With DFT-r2SCAN, we obtain for Cr3Mn2N (P4_1) a Cr-3d N(EF) per eV per Cr atom of 0.37, a Mn-3d N(EF) per eV per Mn atom of 0.26 and a N-2p N(EF) per eV per N atom of 0.094.
Calculations on Na2CrV2Se6 (C2/m) with DFT-r2SCAN yield a Cr-3d N(EF) per eV per Cr atom of 0.096, a V-3d N(EF) per eV per V atom of 1.01 and a Se-4p N(EF) per eV per Se atom of 0.14.
With r2SCAN+rVV10, we obtain for Ni5GeTe2 (I4/mmm) a Ni-3d N(EF) per eV per Ni atom of 0.53, a Ge-4s N(EF) per eV per Ge atom of 0.006, a Ge-4p N(EF) per eV per Ge atom of 0.22, a Te-5s N(EF) per eV per Te atom of 0.004 and a Te-5p N(EF) per eV per Te atom of 0.42.
With DFT-r2SCAN, we obtain for SrPt2GaSi (P4/nmm) a Sr-4d N(EF) per eV per Sr atom of 0.54, a Pt-5d N(EF) per eV per Pt atom of 0.34, a Ga-4s N(EF) per eV per Ga atom of 0.047, a Ga-4p N(EF) per eV per Ga atom of 0.65 and a Si-3p N(EF) per eV per Si atom of 0.47.
Calculations on LaAu2 (I4_1/amd) with DFT-r2SCAN yield a La-5d N(EF) per eV per La atom of 0.74, a La-4f N(EF) per eV per La atom of 0.11 and an Au-5d N(EF) per eV per Au atom of 0.050.
Calculations on NiAsP (P213) with DFT-r2SCAN yield a Ni-3d N(EF) per eV per Ni atom of 0.12, an As-4s N(EF) per eV per As atom of 0.011, an As-4p N(EF) per eV per As atom of 0.13 and a P-3p N(EF) per eV per P atom of 0.12.
Calculations on Ti4Zn3Al (Pmmm) with DFT-r2SCAN yield a Ti-3d N(EF) per eV per Ti atom of 0.73, a Zn-3d N(EF) per eV per Zn atom of 0.013 and an Al-3p N(EF) per eV per Al atom of 0.21.
With DFT-r2SCAN, we obtain for Sr6Ag2Ga (Fmmm) a Sr-4d N(EF) per eV per Sr atom of 0.68, an Ag-4d N(EF) per eV per Ag atom of 0.029, a Ga-4s N(EF) per eV per Ga atom of 0.031 and a Ga-4p N(EF) per eV per Ga atom of 0.65.
With DFT-r2SCAN, we obtain for Sc5Mg5Ag2 (C2/m) a Sc-3d N(EF) per eV per Sc atom of 1.50 and an Ag-4d N(EF) per eV per Ag atom of 0.052.
Calculations on Ba8Au2P (C2/m) with DFT-r2SCAN yield a Ba-5d N(EF) per eV per Ba atom of 0.72, an Au-5d N(EF) per eV per Au atom of 0.018 and a P-3p N(EF) per eV per P atom of 0.19.
Calculations on SrIrAl5 (P4/mmm) with DFT-r2SCAN yield a Sr-4d N(EF) per eV per Sr atom of 0.37, an Ir-5d N(EF) per eV per Ir atom of 0.24 and an Al-3p N(EF) per eV per Al atom of 0.22.
With DFT-r2SCAN, we obtain for La2Ni2Pt5In (P4/mbm) a La-5d N(EF) per eV per La atom of 0.34, a La-4f N(EF) per eV per La atom of 0.062, a Ni-3d N(EF) per eV per Ni atom of 1.09, a Pt-5d N(EF) per eV per Pt atom of 0.46, an In-5s N(EF) per eV per In atom of 0.050 and an In-5p N(EF) per eV per In atom of 0.56.
With DFT-r2SCAN, we obtain for Sc3InS (Pm-3m) a Sc-3d N(EF) per eV per Sc atom of 0.72, an In-5s N(EF) per eV per In atom of 0.00, an In-5p N(EF) per eV per In atom of 0.016 and a S-3p N(EF) per eV per S atom of 0.030.
With DFT-r2SCAN, we obtain for HfP2 (I4/mcm) a Hf-5d N(EF) per eV per Hf atom of 0.21 and a P-3p N(EF) per eV per P atom of 0.081.
Calculations on La2FePdSi4 (Amm2) with DFT-r2SCAN yield a La-5d N(EF) per eV per La atom of 0.68, a La-4f N(EF) per eV per La atom of 0.089, a Fe-3d N(EF) per eV per Fe atom of 1.43, a Pd-4d N(EF) per eV per Pd atom of 0.23 and a Si-3p N(EF) per eV per Si atom of 0.24.
Calculations on La4Sb2Te (I-42d) with r2SCAN+rVV10 yield a La-5d N(EF) per eV per La atom of 1.35, a La-4f N(EF) per eV per La atom of 0.13, a Sb-5s N(EF) per eV per Sb atom of 0.008, a Sb-5p N(EF) per eV per Sb atom of 0.17, a Te-5s N(EF) per eV per Te atom of 0.007 and a Te-5p N(EF) per eV per Te atom of 0.11.
Calculations on CsPd2Cl8 (P2/m) with r2SCAN+rVV10 yield a Pd-4d N(EF) per eV per Pd atom of 0.18 and a Cl-3p N(EF) per eV per Cl atom of 0.090.
With DFT-r2SCAN, we obtain for BaLaPt2Zn2 (P-3m1) a Ba-5d N(EF) per eV per Ba atom of 0.90, a La-5d N(EF) per eV per La atom of 1.23, a La-4f N(EF) per eV per La atom of 0.10, a Pt-5d N(EF) per eV per Pt atom of 0.17 and a Zn-3d N(EF) per eV per Zn atom of 0.009.
Calculations on Ti2Ir2Au (P4/mbm) with DFT-r2SCAN yield a Ti-3d N(EF) per eV per Ti atom of 0.76, an Ir-5d N(EF) per eV per Ir atom of 0.21 and an Au-5d N(EF) per eV per Au atom of 0.053.
With DFT-r2SCAN, we obtain for V2Ir2Pd (P4/mbm) a V-3d N(EF) per eV per V atom of 1.20, an Ir-5d N(EF) per eV per Ir atom of 0.31 and a Pd-4d N(EF) per eV per Pd atom of 0.44.
With DFT-r2SCAN, we obtain for Sc3PdAuIn3 (P-6) a Sc-3d N(EF) per eV per Sc atom of 0.82, a Pd-4d N(EF) per eV per Pd atom of 0.11, an Au-5d N(EF) per eV per Au atom of 0.074, an In-5s N(EF) per eV per In atom of 0.048 and an In-5p N(EF) per eV per In atom of 0.36.
Calculations on TaCoAl5 (P4/mmm) with DFT-r2SCAN yield a Ta-5d N(EF) per eV per Ta atom of 1.07, a Co-3d N(EF) per eV per Co atom of 0.49 and an Al-3p N(EF) per eV per Al atom of 0.20.
Calculations on TiZnSn (Cmmm) with DFT-r2SCAN yield a Ti-3d N(EF) per eV per Ti atom of 1.18, a Zn-3d N(EF) per eV per Zn atom of 0.010, a Sn-5s N(EF) per eV per Sn atom of 0.028 and a Sn-5p N(EF) per eV per Sn atom of 0.092.
Calculations on BaRu2O8 (C2/m) with DFT-r2SCAN yield a Ba-5d N(EF) per eV per Ba atom of 0.077, a Ru-4d N(EF) per eV per Ru atom of 1.17 and an O-2p N(EF) per eV per O atom of 0.46.